Calculated properties

compound & space group & system & method & remark & result \\
\hline
Sn & Pa-3 & - & DFT-LDA & - & density of states within about 0.2 eV of the Fermi level 0.438 states/eV per atom \\
CrAlSe3 & P21/m & sheet, 2 layers & HISS & doubtful & mean electron mass 0.97 electron masses \\
Sc6PtCu5 & Cmmm & (010) surface, 20.5 Å film & HSE & - & work function 3.57 eV \\
AsCa$_2$PSn$_2$ & - & thin film exposing the (110) face, about 12 Å thick, with Y for the outermost Ca & HISS+SOC & - & work function 3.71 eV \\
C$_2$SiTi$_3$ & P6$_3$/mmc & Cr atom occupying a Ti lattice site (CrTi) (3-fold site), 1 in 24 & r²SCAN & - & density of states within about 0.4 eV of the Fermi level 0.347 states/eV per atom \\
TiBr2 & C2/m & sheet, 3 layers & r2SCAN+D3(BJ) & - & ionization potential 4.47 eV \\
Au$_3$In$_3$Pd$_2$ & P31m & - & r²SCAN & - & density of states within about 0.4 eV of the Fermi level 0.227 states/eV per atom \\
epsilon-Al$_8$Fe$_5$ & - & Cr atom occupying a Fe lattice site (CrFe) (13-fold site), 1 in 10 & r²SCAN & doubtful & net spin moment of the cell 17.55 μB \\